Crystal  Symmetry  System  Method  Remark  Density of states within about 0.4 eV of the Fermi level [states/eV per atom]
GeSe2  Pa-3  -  rev-vdW-DF2  doubtful  0.195
Ta4Co7Cu  C2/m  +1% biaxial strain in the (100) plane, other dimensions held  GGA-PBE  -  1.372